We ran r2SCAN+rVV10 on a surface Ir atom (bonded to 9 Ir, and to 2 C of the adsorbate; level with the adsorbate-free surface's top heavy atom; one of 3 alike) beside reacted Ru(EtCp)2 (split into C14H17Ru (on Ir) and H (on Ir)) on pristine iridium (111) substrate (surface concentration Γ = 0.98 nm⁻²) (remark: other products may be lower) and found that its shortest Ir–Ir bond length is 2.65 Å, its longest Ir–Ir bond length is 2.91 Å, its shortest Ir(surface)–C(adsorbate) bond length is 2.12 Å and its d_max(Ir–C_ads) is 2.34 Å.